Calculated properties

| Formula | Symmetry | System | Functional | Remark | Result |
|---|---|---|---|---|---|
| Si(100)-(2×1) with the dangling bond of every dimer atom saturated by one Br | - | O atom (in Cl2MoO2; bonded to Mo, and to Si of the surface) of reacted MoO2Cl2 (turned into BrCl2MoO2 (with Br from the slab, on Si)), coverage 0.85 × 10¹⁴ cm⁻² | PBEsol ΔSCF on r²SCAN+rVV10 geometries | its lab check passed, but had no case like this; other products may be lower; less sure, as electrons probably drifted into a level that the hole pulls down | O 1s core ionization energy (relative to the vacuum level of the surface with no adsorbate, calibrated using one experimental peak) 536.29 eV |
| Na/Cu(111) (single adatom) | - | - | transition-state theory on r²SCAN+rVV10 | this method missed its lab check on barriers; a barrier under about 0.01 eV isn't resolved; only a scale, as the barrier is under 3 kT | hopping rate per path in the easiest direction at 25 °C 7e+11 s⁻¹; hopping rate per path in the easiest direction at 100 °C 7.3e+11 s⁻¹; hopping rate per path in the easiest direction at 250 °C 7.7e+11 s⁻¹; hopping rate per path in the easiest direction at 400 °C 8e+11 s⁻¹ |
| MgO | Fm-3m | Ni on Mg's site, charge 0, spin 1, about Oh symmetry, nucleus: Mg with 6 O at 2.10 Å, 4.21 Å from the atom with the most spin, mean of 6 alike | PBEsol on HSE06 geometries | the isotropic part lacks core polarization | isotropic part of the ²⁵Mg hyperfine tensor -1.27 MHz; axial component b of the ²⁵Mg hyperfine tensor (A_∥ = A_iso + 2b) -0.18 MHz |
| single Rh impurity atom in glassy SiOₓ with x = 1.5 | - | in charge state +1, mean value across supercells | DFT (r2SCAN) | the glass is a bond-switching model; charge or spin leaves the guest in some cells; an electronic state is unsure | total magnetic moment at the transition state of migration 0.0 Bohr magnetons; Rh nearest-neighbor distance at the top of the migration barrier 2.10 Å; saddle-point strain energy of the amorphous network during migration 4.02 eV |
| Mo(110), with half a layer of O in threefold hollows (2×1), then modified (added Cl: 3.6 per nm²) | - | recoil ejection of Cl from the surface, outermost Cl atom with 3 Cl-Mo bonds to the surface, recoil along the outward surface normal, 1.12 nm² cell, 0 K | r²SCAN molecular dynamics | this method missed its lab check on differences between elements' cohesive energies; from the kinematics of one elastic head-on hit from behind, so not a sputtering threshold | He ion energy at which the maximum energy transfer equals the threshold recoil energy 11.4 eV; Ne ion energy at which the maximum energy transfer equals the threshold recoil energy 4.50 eV; Ar ion energy at which the maximum energy transfer equals the threshold recoil energy 4.18 eV; Kr ion energy at which the maximum energy transfer equals the threshold recoil energy 4.98 eV; Xe ion energy at which the maximum energy transfer equals the threshold recoil energy 6.22 eV; electron energy E_e required to produce the threshold recoil in a head-on elastic collision 63.3 keV |
| decomposition of surface-bound Pt(cyclo-C(CH2)CHCHCHCH)(CH3)3 to adsorbed Pt(CH3)3 and adsorbed cyclo-C(CH2)CHCHCHCH on platinum (111) | - | - | r²SCAN+rVV10//rev-vdW-DF2 | this method puts whole depositions too far uphill; an adsorbate's ring lies on the surface, and has nearly left its metal | reaction energy with each species adsorbed separately -1.35 eV |
| θ-Al2O3 | C2/m | F on O's site next to F on O's site, charge -1, spin 1/2, on the O site with 3 Al at a mean 1.83 Å and the O site with 3 Al at a mean 1.79 Å, about C1 symmetry, nucleus: O with 3 Al at 1.75 to 1.90 Å, 3.06 Å from the atom with the most spin | PBEsol on HSE06 geometries | - | ¹⁷O hyperfine coupling (A_xx + A_yy + A_zz)/3 -44.3 MHz; anisotropic ¹⁷O hyperfine coupling constant b (A∥ = a + 2b) -4.14 MHz; e²qQ/h for ¹⁷O 2.44 MHz; N↑ − N↓ in the atom's Voronoi cell 0.038 electrons |
| gaseous Sb(OH)2 | - | name: dihydroxoantimony | binary-encounter-Bethe (BEB) theory on Hartree-Fock orbitals with an ωB97M-V threshold | this method missed its lab check | peak total electron-impact ionisation cross-section 7.55 Å² |
| shorted ferroelectric capacitor with P4mm KNbO3(001) meeting the terminal Ir plane of IrAl(001) at both interfaces | - | 16 cation layers, NbO2 below, KO above, CsCl-type IrAl lattice-matched to the film, abrupt interfaces, monodomain, polarization oriented toward the top interface | spin-polarized r²SCAN+rVV10 on geometries relaxed without spin | the same calculation in HSE06 missed its lab check; the electrode is strained by up to 6.1%; sensitive to the k-mesh; carriers spilled into the film in r2SCAN+rVV10, so barriers and fields reflect a pinned band edge, not the interface | electron Schottky barrier height with polarization pointing away from the interface 0.14 eV; E_C − E_F at the interface that the polarisation points towards -0.33 eV; hole barrier Φ_h at the interface with negative bound polarization charge 1.83 eV; hole injection barrier at the electrode to which the polarization points 2.31 eV |
| O interstitial near the interfaces of a Hf0.5Zr0.5O2/SiO2/Si(001) gate stack | - | in a-SiO2 at a distance of 0.9 Å from interface 1, where the upper Si(001) surface meets SiO2, attached to 2 Si when q = +1 and 2 Si when q = -2 | hybrid DFT (HSE06) | one site in one model; a metastable level; its rebonding leaves an atom further out short of a bond; the defect moves or rebonds away from this site; not converged with the cell's size; this method missed its lab check | vertical charge transition level above the Si VBM (charge +1 → 0) 0.24 eV; E_relax after vertical transition (+1 → 0) 0.19 eV; ΔQ between the relaxed geometries of charge states +1 and 0 2.6 amu^½ Å |
| cubic Sc2O3 | Ia-3 | Al on Sc's site next to interstitial H, charge +1, C1 symmetry, atom: the defect's Al, with 6 O as neighbours | DFT (r2SCAN) | - | ω_E (stiffest axis, all other atoms clamped) 412 cm⁻¹; second-highest vibrational wavenumber from the single-atom partial Hessian (all other atoms frozen) 390 cm⁻¹; ν̃_E (softest axis, all other atoms fixed) 342 cm⁻¹ |
| bulkward diffusion of P at C54-phase TiSi2(131) (Si/Ti termination) | - | axes a < b < c, 1.4 P atoms/nm², from its most stable site up to 2.15 Å deep to that 2.15 to 4.3 Å deep | rev-vdW-DF2 | not checked against measurements; a host atom moved far off its site; metastable, as a structure with a displaced host atom lies over 1 eV lower; the saddle leads to a state with a displaced host atom; not the effective barrier, as the route passes a lower minimum that would trap the atom | transition-state energy relative to the initial state, excluding zero-point energy 0.45 eV |